Calculations on a surface In atom (bonded to 3 As, and to F of the adsorbate; 0.4 Å below the adsorbate-free surface's top heavy atom) beside reacted NF3 (split into F2N (on As) and F (on Ga and In)) on bare In₀.₅Ga₀.₅As(110) surface (surface coverage 0.69 nm⁻²) with r2SCAN on r2SCAN+rVV10 geometries (remark: the alloy is an ordered stand-in; other products may be lower) yield a Bader effective charge of indium in the ground state of 0.97 e and a net Bader charge of the core-ionized indium atom, core-hole charge included of 1.08 e.